Calculated properties

Formula, Symmetry, System, Method, Remark, Result
Al2O3/Al0.25Ga0.75N(0001) interface with a nearby oxygen vacancy, -, "3.9 Å into the amorphous Al2O3 from interface 2, the N face, (000-1), of Al0.25Ga0.75N against Al2O3, at a site bonded to 4 Al, Fermi level at the VBM of Al0.25Ga0.75N, against O2 molecules", HSE06, one site in one model; not checked against measurements, "formation energy, charge state +1 3.34 eV; formation energy, charge state 0 6.66 eV"
quartz (SiO2), P3_221, "complex formed by an O-site vacancy and F at the O position, charge 0, spin 1/2, about C1 symmetry, nucleus: F with 1 Si at 1.59 Å, part of the defect, 2.83 Å from the atom with the most spin", r2SCAN on HSE06 geometries, in a test radical the isotropic part was over 25% off the all-electron value, ¹⁹F isotropic hfc constant 37.7 MHz; anisotropic ¹⁹F hyperfine constant b (A∥ = a + 2b) 7.48 MHz
TiSi, Pnma, "isolated [001] nanowire with a diameter of 0.82 nm, made, 18 atoms per repeat, as Ti9Si9, 300 K, current along the wire", PBEsol on rescaled r2SCAN geometries, not checked against measurements; very sensitive to the Fermi level, Sharvin conductance 1.75 G₀; specific ballistic conductance G_b/A 0.257 ×10¹⁵ S/m²; specific ballistic conductance (G/A) divided by its bulk value 1.05; (σ/τ)/(σ/τ)_bulk at equal constant τ 0.477; majority-spin ballistic conductance fraction G_maj/(G_maj + G_min) 40 %
interstitial C atom beneath the θ-CuAl2(001) surface with Al termination, -, "1.4 C atoms/nm², most stable site 2.15 to 4.3 Å deep", rev-vdW-DF2, -, maximum host-atom displacement 0.47 Å; host deformation energy 0.57 eV
HfO2 (Pca2₁) doped with Sn at 6.25% of the cation sublattice, -, "(001) film at -2% biaxial strain, one quasi-random Hf30Sn2O64 cell, single domain, axis 1 the long one and 3 along the polarization as counted from fluorite", PBEsol, not checked against measurements, piezoelectric stress constant e33 -0.85 C/m2; piezoelectric stress constant e31 -1.07 C/m2; piezoelectric stress constant e32 -1.44 C/m2; piezoelectric stress constant e15 -0.07 C/m2; piezoelectric stress constant e24 0.75 C/m2
Si, -, "Nb interstitial, in its lowest form at each charge", r2SCAN, -, "relaxation volume ΔV_rel of the -1 charge state, Fermi energy at the valence band edge 4.8 Å^3; relaxation volume in charge state -1 with the Fermi level at the conduction band minimum 7.6 Å^3; ∂E^f/∂ε_biax, (001) plane, tensile ε > 0, q = -1, E_F = VBM -37 meV/%; linear coefficient of E_f(ε) for uniaxial stress in the [110] direction, ε > 0 in tension, charge state -1, ε_F at the VBM -17 meV/%"
amorphous In-Ga-Zn-O (In:Ga:Zn = 3:1:2), -, "O atom (bonded to 2 In, 1 Ga and 1 Zn; 3.93 Å from the defect) at an O vacancy (charge 0; the missing O was bonded to 2 In, 1 Ga and 1 Zn; nearest metals Ga at 1.5 Å, In at 1.9 Å, Zn at 2.0 Å, In at 2.6 Å and Ga at 3.0 Å)", r2SCAN, such values missed their lab check; a learned potential made the glass, C_Q(¹⁷O) 1.56 MHz; electric field gradient asymmetry parameter 0.46
amorphous SiO2 on amorphous InGaZnO4, -, O atom (bonded to 1 Si at 1.58 Å and 1 In at 1.98 Å with an angle of 141°; 2.1 Å into the amorphous SiO2 from the interface) in a stack, r2SCAN ΔSCF on HSE06 geometries, atoms' shifts narrowly missed their lab check; one small model of the interface; includes this model's interface dipole, O 1s XPS peak shift towards higher binding energy from the average position inside the amorphous InGaZnO4 -0.23 eV